## Al[CH3CH(CH2)CH3]2Cl adsorbate on the Al-terminated Ni2Al3(10-11) slab
rev-vdW-DF2 results
remark: this method missed its lab check on binding energies
G_ads (harmonic), 10 Pa, 200 °C: -0.59 eV
G_ads (harmonic), 10 Pa, 300 °C: -0.30 eV
G_ads (harmonic), 10 Pa, 400 °C: -0.01 eV

## adsorbed CH3CH(CH3)NCHCH3 on θ-CuAl2(101) with mixed Al/Cu termination
r2SCAN+rVV10//rev-vdW-DF2 results
remark: the same calculation in rev-vdW-DF2 missed its lab check on binding energies
G_ads (harmonic), 10 Pa, 200 °C: 0.01 eV
G_ads (harmonic), 10 Pa, 300 °C: 0.31 eV
G_ads (harmonic), 10 Pa, 400 °C: 0.60 eV

## Ni(dmap)2 adsorbed on Al-terminated NiAl(100), dmap: 1-dimethylamino-2-propoxide
r2SCAN+rVV10//rev-vdW-DF2 results
remark: the same calculation in rev-vdW-DF2 missed its lab check on binding energies; a bond is so stretched that an adsorbate may be little more than its pieces
G_ads (harmonic), 10 Pa, 200 °C: -4.44 eV
G_ads (harmonic), 10 Pa, 300 °C: -4.14 eV
G_ads (harmonic), 10 Pa, 400 °C: -3.85 eV